crystal & space group & system & method & remark & result \\
\hline
AgKRbP & Ama2 & - & PBEsol & - & E$_{form}$ -0.3 eV/atom \\
LaTaFeSn2 & Cmme & 1 + 1 superlattice & r2SCAN & - & magnetization M 0.5 μB/atom \\
GaSe & - & sheet, two layers, turned 180°, Se over Se & HSE06+D3 & - & ionization potential (IP) 6.1 eV \\
Lu$_2$H$_2$ClI$_3$ & P3m1 & - & r2SCAN+rVV10 & - & hole eff. mass (directional harmonic avg.) 1.060 m_e \\
Ag$_4$SbBi & F-43m & - & PET-OMAD-S (machine-learned potential) & - & E$_{form}$ 0.1 eV/atom \\
B$_4$SbAsP$_2$ & Pm & 1/1 superlattice & PET-OMat-S (machine-learned potential) & - & incompressibility 131 GPa \\
HfZrCuAgSn4 & Pmm2, orthorhombic & 1/1 SL & PBEsol & - & theoretical energy band gap 0.0 eV \\
InAgAu$_4$ & Cmmm & - & r2SCAN+SOC & doubtful: it includes the strain energy of another functional's geometry & E$_{form}$ -0.1 eV/atom \\